Simulation summary

[r²SCAN] Br1 Cs2 I1 K2 O1 (space group I4mm), on the lattice of Cs2Rb2OIBr: static relative permittivity = 8.5
[r2SCAN+D3(BJ)] KClF6 (space group R-3) (remark: doubtful): average electron effective mass = 3.04 m0